DFT results

Formula; Symmetry; System; Functional; Result
Co4InGe3; #146; -; PBEsol; "electronic density of states near the Fermi level (within about 0.2 eV) 0.772 states/eV per atom; DOS spin polarization near EF -49.42 %; highest spin moment of any atom 0.273 μ_B"
FePtNi6; #225; under biaxial strain of -2% in the (111) plane; PBE; "electronic density of states near the Fermi level (within about 0.2 eV) 1.152 states/eV per atom; DOS spin polarization near EF -69.14 %; highest spin moment of any atom 3.044 μ_B; strain energy per atom 13.12 meV/atom; direction-averaged in-plane stress σip (positive for tension) -9.427 GPa"
antiperovskite Cr3GaN; Pm-3m; -; PBEsol; electronic density of states near the Fermi level (within about 0.2 eV) 1.000 states/eV per atom
AuCuSn2; #44; under biaxial strain of +3% in the (100) plane; PBE; "electronic density of states near the Fermi level (within about 0.2 eV) 0.364 states/eV per atom; strain energy per atom 10.54 meV/atom; direction-averaged in-plane stress σip (positive for tension) 2.566 GPa"